First-principles data

Within SCAN, WMoSe2Te2 (P3m1) is found to have a theoretical widest gap near the Fermi level of 0.656 eV and a theoretical gap between filled and empty levels of 0.656 eV.
Within DFT (PBEsol), ordered Sc₀.₄In₀.₂Al₀.₁Ga₀.₃N (Cm, No. 8) is found to have a theoretical band gap of 0.91 eV.
A (110) slab of Y-Pt-Bi compound YPtBi (F4̄3m, No. 216) (9.5 Å film) was studied in DFT (PBE) (remark: doubtful: the k-points may have missed a band edge, or a crossing of bands), where its ionization energy equals 3.66 eV.
A (110) slab of white tin (Sn) (8.4 Å film) was studied in DFT (PBE), where its work function equals 4.33 eV. In experiments on Sn (I41/amd), the work function is 4.38 eV (clean surface in vacuum).
A (111) slab of copper oxide (Cu₂O) (Pn3̄m, No. 224) (9.8 Å film) was studied in DFT (PBEsol), where its electron affinity equals 4.29 eV. Experiment gives Cu2O (Pn-3m) an electron affinity of 3.1 eV (approximate value).
The As_P[0] defect (site 3 of 3) in ordered GaAs₀.₅P₀.₅ (P3m1, No. 156) (36-atom cell, from the pure elements) was studied in SevenNet-0 (machine-learned potential), where its formation energy equals 0.05 eV.
A (112̄0) slab of yttrium scandium aluminum oxide (Y₂ScAlO₆) (P6̄m2, No. 187) (5.3 Å film) was studied in LAK, where its theoretical band gap equals 3.35 eV.
Within DFT (PBEsol), YVAl6 (I4mm) is found to have a formation energy of -0.28 eV/atom.